First-principles data

- Co$_{5}$GaMn$_{4}$ [P4/mmm]: DFT-r2SCAN (remark: metallic, and in good metals electrons carry most of the heat) ratio of bulk modulus to shear modulus 1.71, longitudinal wave speed c$_{L}$ 6.36 km/s, transverse speed of sound 3.64 km/s, average sound velocity 4.05 km/s, Debye temperature 533 K, κ$_{L}$,min 1.5 W/(m·K)
- BaO$_{6}$PuSc [P$\bar{3}$1c]: DFT-r2SCAN ratio of bulk modulus to shear modulus 2.54, longitudinal wave speed c$_{L}$ 4.63 km/s, transverse speed of sound 2.35 km/s, average sound velocity 2.63 km/s, Debye temperature 307 K, κ$_{L}$,min 0.80 W/(m·K)